Calculated properties

the (101) surface of non-polar orthorhombic (Pbcn) ZrO2 (bare, lowest termination found) was studied in r2SCAN+rVV10 (remark: not checked against measurements; the Pbcn crystal isn't quite a minimum), where its surface energy equals 1.72 J/m².